Computed values

α-cristobalite SiO2(101) with a single-silanol density of 4.9 nm⁻², band of the torsion of OH2 bonded to La (mixed with the torsion of OH bonded to Si; one mode per cell) at the reacting site before the step La-O-H* + HfCl4 → La-O-HfCl3* + HCl (earlier: LaCp3 binds at O-H and loses Cp as CpH, then H2O replaces the grafted group's Cp with OH, releasing CpH (twice)), in-plane cell area of 1.6 nm²
functional: rev-vdW-DF2
remark: such values missed their lab check in r2SCAN+rVV10; other bonds also changed, which the equation doesn't show; less sure, as it couples to atoms that were held
harmonic wavenumber: 418 cm-1